* A15 Nb3Ge [Pm-3n], (221) surface: r2SCAN E_surf 2.07 J m-2
* Fe₃Ni₄Al(114) [I4/mmm, No. 139]: r2SCAN E_surf 2.09 J m-2
* α-Nb₂C(011) [Pnma, No. 62]: r2SCAN E_surf 2.73 J m-2
* As₂S₅(110) [Fdd2, No. 43]: r2SCAN+rVV10 (remark: perhaps lowered by a distortion) E_surf 0.29 J m-2
* Hf₃CuSi₃(113) [C2/m, No. 12]: r2SCAN E_surf 1.84 J m-2
* Pb₈Te(110) [I4/mmm, No. 139]: r2SCAN (remark: perhaps lowered by a distortion) E_surf 0.26 J m-2
* Cu₆Ga₅(201) [Cm, No. 8]: r2SCAN (remark: perhaps lowered by a distortion) E_surf 0.84 J m-2
* KCl₅(001) [Cm, No. 8]: r2SCAN+rVV10 E_surf 0.10 J m-2
* MnSiB(011) [P2₁/m, No. 11]: r2SCAN E_surf 2.11 J m-2
* Fe₅Ge(110) [P4/mmm, No. 123]: r2SCAN E_surf 1.73 J m-2
* AgBO2 [Cc], (010) surface: r2SCAN E_surf 0.59 J m-2
* BaSr2Ti2O7 [I4/mmm], (110) surface: r2SCAN E_surf 1.06 J m-2
* Ca₃ZrSi₂O₉(100) [P2₁/c, No. 14]: r2SCAN E_surf 1.17 J m-2
* Y3CuGeSe7 [P63], (11-22) surface: r2SCAN E_surf 0.60 J m-2
* antiperovskite Co₃SnC(100): r2SCAN E_surf 1.43 J m-2
* BaSb₂O₆(0001) [P-31m, No. 162]: r2SCAN E_surf 0.84 J m-2
* BaGdSb [P4/nmm], (001) surface: r2SCAN E_surf 0.30 J m-2
* BaNi2Zn9 [I41/amd], (210) surface, no spin: r2SCAN E_surf 1.03 J m-2
* B3 BeSe(110): r2SCAN+rVV10 E_surf 0.72 J m-2
* ScHf₅N₅(20-1) [C2/m, No. 12]: r2SCAN E_surf 1.72 J m-2
* fcc Pb(100): r2SCAN E_surf 0.31 J m-2; vs experiment: Pb (Fm-3m): mean surface energy = 0.56 J/m² (generally measured just below the melting point)
* BaMg₂S₃(001) [Immm, No. 71]: r2SCAN E_surf 0.59 J m-2
* La₂Ni₄AlSi₃(100) [P4mm, No. 99], ISPIN = 1: r2SCAN E_surf 1.44 J m-2
* Hf₂Ni(001) [I4/mcm, No. 140], ISPIN = 1: r2SCAN E_surf 2.18 J m-2